Computed values

When C6H4O2NBr (space group P-1) is calculated with r2SCAN+rVV10, the theoretical least direct gap is 2.61 eV.
We ran r2SCAN meta-GGA on tetragonal Zr4MnCu3 (space group P4/mmm) and found that its nearest neighbours (Zr–Cu) is 2.82 Å and its nearest neighbours (Zr–Mn) is 2.90 Å.
When monoclinic Sr2Ag6ZnGa (space group C2/m) is calculated with r2SCAN meta-GGA, the interband ε2 (0.5 eV) is 90, the interband ε2 (0.75 eV) is 61, the interband ε2 (1 eV) is 32, the interband ε2 (1.25 eV) is 23, the interband ε2 (1.5 eV) is 18 and the interband ε2 (2 eV) is 12.
When monoclinic Sr3AlGe3 (space group C2/m) is calculated with r2SCAN meta-GGA, the electrons per atom (filled shells, Al 3p) is 2.2, the band centre from the Fermi level (filled shells, Al 3p) is -3.86 eV, the electrons per atom (filled shells, Ge 4s) is 1.5, the band centre from the Fermi level (filled shells, Ge 4s) is -8.43 eV, the electrons per atom (filled shells, Ge 4p) is 3.6 and the band centre from the Fermi level (filled shells, Ge 4p) is -2.33 eV.
When La2AlSn (space group Amm2) is calculated with r2SCAN meta-GGA, the formation energy is -0.7 eV per atom.
When orthorhombic Ba2Ga3Sn (space group Fmmm) is calculated with r2SCAN meta-GGA, the volume is 30 Å³ per atom.
When tetragonal BaNiSi3 (space group I4mm) is calculated with r2SCAN meta-GGA, the colour CIELAB (L*) is 75, the colour CIELAB (a*) is -2, the colour CIELAB (b*) is -3 and the colour CIELAB (C*) is 4.
We ran r2SCAN meta-GGA on rhombohedral La2ZnSnO6 (space group R-3) and found that its volume is 13 Å³ per atom.
We ran r2SCAN+rVV10 on Laves phase CsBi2 (space group Fd-3m) and found that its mean Bader basin volume (Cs) is 36.0 Å³ and its mean Bader basin volume (Bi) is 38.8 Å³.
We ran HSE06 hybrid DFT on monoclinic HfMoO4 (space group C2/m) and found that its theoretical band gap is 1.8 eV.
We ran r2SCAN meta-GGA on tetragonal YVSi (space group P4/nmm) and found that its electrons per atom (filled shells, Y 4d) is 2.2, its band centre from the Fermi level (filled shells, Y 4d) is -1.80 eV, its electrons per atom (filled shells, V 3d) is 3.9, its band centre from the Fermi level (filled shells, V 3d) is -1.33 eV, its electrons per atom (filled shells, Si 3p) is 3.2 and its band centre from the Fermi level (filled shells, Si 3p) is -2.51 eV.
When orthorhombic Ra3ThS7 (space group Imm2) is calculated with r2SCAN+rVV10, the volume is 30 Å³ per atom.
We ran r2SCAN meta-GGA on inverse Heusler Fe2RhSi and found that its unscreened plasma energy of free electrons is 4.88 eV, its lowest plasmon is 9.66 eV, its plasmonic quality −ε1/ε2 at 633 nm is 0.13, its sunlight absorbed by an opaque piece is 44 %, its daylight through a 10 nm film is 21 % and its mean interband ε2 from 800 to 2500 nm is 18.
When hexagonal La6FeGa2 (space group P-62m) is calculated with r2SCAN meta-GGA, the plasma frequency is 1.59 eV, the rms Fermi velocity is 2.04 ×10⁵ m/s, the resistivity times mean free path is 43.6 ×10⁻¹⁶ Ω m², the lowest plasma frequency is 1.45 eV, the highest plasma frequency is 1.84 eV and the resistivity times mean free path along best axis is 36.8 ×10⁻¹⁶ Ω m².
We ran r2SCAN meta-GGA on orthorhombic LaRh3BP (space group Cmcm) and found that its field gradient Vzz (La) is -6.12 ×10²¹ V/m², its field gradient's asymmetry (La) is 0.79, its quadrupole coupling size (La) is 30.5 MHz, its highest NQR line (La) is 6.10 MHz, its field gradient Vzz (B) is 0.45 ×10²¹ V/m² and its field gradient's asymmetry (B) is 0.42.
We ran r2SCAN shifted to the HSE06 gap on CaAgTi(PO4)3 (space group R3c) and found that its theoretical onset above band gap is 0.05 eV, its onset of direct absorption at 10 per μm is 2.14 eV, its direct absorption at 589 nm is 0.00 per μm and its efficiency of an ideal solar cell 0.5 μm thick by direct absorption is 19.3 %.
We ran r2SCAN meta-GGA on monoclinic Na2MnIr2S6 (space group C2/m) and found that its electron density of states mass is 6.7 m_e, its effective density of conduction states at 300 K is 4.3e+20 per cm³, its distance to the next conduction band of its spin is 0.12 eV, its hole mass is 1.1 m_e, its hole density of states mass is 1.4 m_e and its effective density of valence states at 300 K is 4.2e+19 per cm³.
We ran r2SCAN+U on trigonal NaCaUBr6 (space group P-31c) and found that its other spins edge below the valence band top is 2.27 eV and its other spins edge above the conduction band bottom is 0.43 eV.
When tetragonal Ca4Zn (space group I4/mmm) is calculated with r2SCAN meta-GGA, the states at the Fermi level per eV per atom of its element (Ca 3d) is 0.87 and the states at the Fermi level per eV per atom of its element (Zn 3d) is 0.007.
When monoclinic (NH4)2InF5 (space group C2/c) is calculated with HSE06 hybrid DFT, the theoretical least direct gap is 7.46 eV and the theoretical band gap with spin-orbit coupling is 7.27 eV.
When hexagonal Hf3Ti3Sn (space group P6_3/m) is calculated with r2SCAN meta-GGA, the electrons per atom (filled shells, Sn 5p) is 3.2 and the band centre from the Fermi level (filled shells, Sn 5p) is -3.17 eV.
We ran r2SCAN+rVV10 on orthorhombic LaY4Sb5 (space group Immm) and found that its interband ε2 (0.5 eV) is 1.3, its interband ε2 (0.75 eV) is 2.6, its interband ε2 (1 eV) is 10, its interband ε2 (1.25 eV) is 15, its interband ε2 (1.5 eV) is 13 and its interband ε2 (2 eV) is 11.
When monoclinic Tl3NdEr2S6 (space group C2/m) is calculated with r2SCAN+rVV10 shifted to the HSE06 gap, the refractive index at long wavelengths is 2.59, the electronic permittivity is 6.73, the refractive index at 589 nm is 2.78, the birefringence at long wavelengths is 0.069, the birefringence at 589 nm is 0.087 and the onset of direct absorption at 1 per μm is 3.13 eV.
We ran r2SCAN meta-GGA on Y2PdPt (space group P21/m) and found that its states at the Fermi level per eV per atom of its element (Y 4d) is 0.82, its states at the Fermi level per eV per atom of its element (Pd 4d) is 0.10 and its states at the Fermi level per eV per atom of its element (Pt 5d) is 0.13.
We ran r2SCAN+U on triclinic Li2TlMnCl8 (space group P-1) and found that its volume is 24 Å³ per atom.
When orthorhombic WMoO4 (space group Cmmm) is calculated with r2SCAN+U shifted to the HSE06 gap, the refractive index at long wavelengths is 2.68, the electronic permittivity is 7.21, the refractive index at 589 nm is 2.83, the birefringence at long wavelengths is 0.555, the birefringence at 589 nm is 0.555 and the onset of direct absorption at 1 per μm is 1.33 eV.
When orthorhombic Ti3Fe (space group Immm) is calculated with r2SCAN meta-GGA, the volume is 15 Å³ per atom.
When hexagonal CeNi2Al3 (space group P6/mmm) is calculated with r2SCAN meta-GGA, the resistivity times mean free path along worst axis is 17.0 ×10⁻¹⁶ Ω m².
When tetragonal BaSr2InO (space group P4/mmm) is calculated with r2SCAN+rVV10, the states at the Fermi level per eV per atom of its element (Ba 5d) is 0.61, the states at the Fermi level per eV per atom of its element (Sr 4d) is 0.30, the states at the Fermi level per eV per atom of its element (In 5s) is 0.014, the states at the Fermi level per eV per atom of its element (In 5p) is 1.29 and the states at the Fermi level per eV per atom of its element (O 2p) is 0.007.
We ran r2SCAN meta-GGA on tetragonal Hf2NbSn (space group P4/mmm) and found that its elastic constant (C11) is 188 GPa, its elastic constant (C12) is 105 GPa, its elastic constant (C13) is 108 GPa, its elastic constant (C33) is 179 GPa, its elastic constant (C44) is 97.5 GPa and its elastic constant (C66) is 50.4 GPa.
When monoclinic CaIrGaSn (space group C2/m) is calculated with r2SCAN meta-GGA, the plasma frequency is 4.43 eV, the rms Fermi velocity is 6.20 ×10⁵ m/s, the resistivity times mean free path is 16.2 ×10⁻¹⁶ Ω m², the lowest plasma frequency is 3.22 eV, the highest plasma frequency is 5.26 eV and the resistivity times mean free path along best axis is 11.7 ×10⁻¹⁶ Ω m².
When NaSr2InBr6 (space group R3) is calculated with r2SCAN+rVV10 shifted to the HSE06 gap, the refractive index at long wavelengths is 1.81, the electronic permittivity is 3.28, the refractive index at 589 nm is 1.86, the birefringence at long wavelengths is 0.021, the birefringence at 589 nm is 0.021 and the Abbe number is 21.